Computed values

Q: What does r2SCAN+rVV10 give for the reaction BCl* → B* + Cl* (decomposition of an adsorbed fragment; the group's Cl moves to a surface Ge atom that is two bonds from its site) bridging the two atoms of one dimer (Ge and Ge) on otherwise clean Ge(001)-2×1 (2.56 nm² cell)?
A: The length of the newly formed Cl-Ge bond in the product is 2.22 Å.